Simulation summary

| crystal | space group | case | theory | result |
|---|---|---|---|---|
| alpha-magnesium hydride | No. 136 | carriers: electrons | a model fitted to full electron-phonon transport (PBEsol, on bands fitted to HSE06's) | best power factor with electrons, as a mean over directions, by a model fitted to full matrix elements 23 μW/(cm K²) |
| ZnIn$_{2}$SnP$_{4}$ | No. 121 | - | a model fitted to full electron-phonon transport (PBEsol, on bands fitted to HSE06's) | best power factor with electrons, as a mean over directions, by a model fitted to full matrix elements 17 μW/(cm K²) |
| InSiSe$_{3}$ | No. 148 | carriers: electrons | a model fitted to full electron-phonon transport (PBEsol, on bands fitted to HSE06's) | best power factor with electrons, as a mean over directions, by a model fitted to full matrix elements 6.2 μW/(cm K²) |
| KIrTe$_{2}$ | No. 166 | carriers: electrons | a model fitted to full electron-phonon transport (PBEsol, on bands fitted to HSE06's, with spin-orbit coupling) | best power factor with electrons, as a mean over directions, by a model fitted to full matrix elements 49 μW/(cm K²) |
| 2H-MoS2 | P63/mmc | carriers: electrons | a model fitted to full electron-phonon transport (PBEsol, on bands fitted to HSE06's, with spin-orbit coupling) | best power factor with electrons, as a mean over directions, by a model fitted to full matrix elements 53 μW/(cm K²) |
| GeSi4O2S4 | I-4m2 | carriers: both | a model fitted to full electron-phonon transport (PBEsol, on bands fitted to HSE06's) | best power factor with electrons, as a mean over directions, by a model fitted to full matrix elements 6.9 μW/(cm K²); best power factor with holes, as a mean over directions, by a model fitted to full matrix elements 5.5 μW/(cm K²) |